Computed values

a trivalent silicon center bonded to two Si and one O near the interface of (001) silicon with a SiO2 interlayer capped by HfO2 (model 2) (0.6 Å into the silicon from its lower (001) interface with SiO2 (interface 4)) was studied in HISS (remark: one site in one model; one charge is only metastable; the same calculation in HSE06 failed its lab check), where its Fermi energy relative to the Si VBM at which charge states 0 and -1 are equally stable equals 1.49 eV.
the dissociation of an isolated HCOOH molecule into HOCO and H⁻ upon capture of a free electron (parent molecule: formic acid) was studied in PBE0-D3(BJ)//ωB97X-D3(BJ) (remark: not checked against measurements), where its 0 K thermochemical threshold energy equals 3.52 eV.